Computed values

- hydrogen-terminated silicon (111) with one Si-H bond per top-layer atom, etch step (*Si)SiBr3 + HCl(g) → *SiH + SiBr3Cl(g) (HCl breaking the last Si-Si back bond), cell area 1.15 nm²: HSE06-D3(BJ)//r2SCAN+rVV10 (remark: its k-points omit Γ, so the gap may be too wide) calculated thin-slab bandgap (before the etch step, surface states included) 1.85 eV, position of the slab's highest filled level prior to reaction, with the vacuum level set to zero -5.59 eV, slab LUMO energy vs. vacuum before the reaction step -3.74 eV, calculated thin-slab band gap including surface states at the transition state 1.67 eV, calculated thin-slab E_gap incl. surface states after reaction and desorption of any volatile product 1.85 eV, slab HOMO energy vs. vacuum after reaction, with any gas-phase product removed -5.27 eV